Q: What does DFT-r2SCAN give for an O atom (bonded to 2 In and 2 Zn; 3.26 Å from the defect) at an O vacancy (charge +2; the missing O was bonded to 2 Ga and 2 Zn; nearest metals Ga at 2.1 Å, Zn at 2.2 Å, Zn at 2.3 Å, Ga at 2.3 Å and In at 3.4 Å) in amorphous phase of InGaZnO<sub>4</sub> (3 K/ps quench) (remark: not checked against measurements; a learned potential made the glass; without the cell's charged background, about 0.2 eV higher per unit of positive charge; with the core hole its sign may differ)?
A: The initial-state ΔBE(O 1s) vs. the O mean in the defect-free film is -0.05 eV and the initial-state oxygen 1s core-electron binding energy minus that of the same atom without the defect is 0.20 eV.